{"formula": "gas-phase dissociative electron attachment e⁻ + TaMe3 → TaMe2 + CH3⁻", "xc": "B2GP-PLYP-D3(BJ)//ωB97X-D3(BJ)", "remark": "not checked against measurements; a ground state's spin is unsure; spin-contaminated", "thermodynamic energy threshold E_thr at 0 K [eV]": 3.16}
{"formula": "dissociative attachment of a free electron to NbBr₅ (gas phase, products NbBr₄⁻ and Br)", "xc": "r2SCAN-D4//ωB97X-D3(BJ)", "remark": "not checked against measurements", "thermodynamic energy threshold E_thr at 0 K [eV]": -0.22}
{"formula": "dissociative electron attachment to gas-phase W(C₆H₆)(CO)₃ producing W(C₆H₆)(CO)₂⁻ and CO", "xc": "r2SCAN-D4//ωB97X-D3(BJ)", "remark": "not checked against measurements", "thermodynamic energy threshold E_thr at 0 K [eV]": 1.31}
{"formula": "gas-phase ion-pair formation e⁻ + IrCp(CO)(OH2) → IrCp(OH2)⁻ (as loosely held pieces) + CO⁺ + e⁻", "xc": "ωB97M-V//ωB97X-D3(BJ)", "remark": "not checked against measurements", "thermodynamic energy threshold E_thr at 0 K [eV]": 16.27}
{"formula": "electron-impact ionization of [InBr₃]2(g) with fragmentation (ion: InBr₃⁺, neutral: InBr₃, outgoing electrons: 2)", "xc": "r2SCAN-D4//ωB97X-D3(BJ)", "remark": "not checked against measurements", "thermodynamic energy threshold E_thr at 0 K [eV]": 11.17}
{"formula": "dissociative electron ionisation of isolated BCl(OH) (products: BCl, OH⁺, 2 e⁻)", "xc": "r2SCAN-D4//ωB97X-D3(BJ)", "remark": "not checked against measurements", "thermodynamic energy threshold E_thr at 0 K [eV]": 17.91}
{"formula": "gas-phase electron-impact dissociative ionization CHF₂ + e⁻ → F⁺ + CHF + 2e⁻", "xc": "PBE0-D3(BJ)//ωB97X-D3(BJ)", "remark": "not checked against measurements", "thermodynamic energy threshold E_thr at 0 K [eV]": 22.53}
{"formula": "ionizing electron–Zn(O₂CH)₂ collision in the gas phase that yields the Zn(O₂CH) cation, a neutral O₂CH fragment and 2 free electrons", "xc": "CCSD(T)//ωB97X-D3(BJ)", "remark": "not checked against measurements", "thermodynamic energy threshold E_thr at 0 K [eV]": 13.03}
{"formula": "polar dissociation of an isolated CHClI molecule to CClI⁺ and H⁻ by electron impact", "xc": "CCSD(T)//ωB97X-D3(BJ)", "remark": "not checked against measurements", "thermodynamic energy threshold E_thr at 0 K [eV]": 11.60}
{"formula": "the gas-phase ion-pair formation e⁻ + TeI → Te⁺ + I⁻ + e⁻", "xc": "PBE0-D3(BJ)//ωB97X-D3(BJ)", "remark": "not checked against measurements", "thermodynamic energy threshold E_thr at 0 K [eV]": 7.95}
{"formula": "CHClI⁺ + H + 2e⁻ channel in electron ionization of gaseous CH₂ClI", "xc": "CCSD(T)//ωB97X-D3(BJ)", "thermodynamic energy threshold E_thr at 0 K [eV]": 12.05}
{"formula": "the gas-phase dissociative ionization e⁻ + InH2(OiPr) → InH2 + OiPr⁺ (rearranged) + 2 e⁻", "xc": "r2SCAN-D4//ωB97X-D3(BJ)", "remark": "not checked against measurements", "thermodynamic energy threshold E_thr at 0 K [eV]": 8.89}
{"formula": "PtBr(CO) + Br⁻ channel of DEA to gaseous PtBr₂(CO)", "xc": "PBE0-D3(BJ)//ωB97X-D3(BJ)", "remark": "not checked against measurements", "thermodynamic energy threshold E_thr at 0 K [eV]": -1.05}
{"formula": "the gas-phase ion-pair formation e⁻ + BCl2(NHtBu) → BCl2⁻ + NHtBu⁺ (rearranged) + e⁻", "xc": "B2GP-PLYP-D3(BJ)//ωB97X-D3(BJ)", "remark": "not checked against measurements", "thermodynamic energy threshold E_thr at 0 K [eV]": 9.23}
{"formula": "the gas-phase dissociative electron attachment e⁻ + ZnPh → Zn + Ph⁻", "xc": "r2SCAN-D4//ωB97X-D3(BJ)", "remark": "not checked against measurements", "thermodynamic energy threshold E_thr at 0 K [eV]": 0.21}
{"formula": "gas-phase dissociative ionization e⁻ + n-C3F7I → CF3CFCF2I + F⁺ + 2 e⁻", "case": "parent molecule: heptafluoro-1-iodopropane", "xc": "ωB97M-V//ωB97X-D3(BJ)", "thermodynamic energy threshold E_thr at 0 K [eV]": 22.35}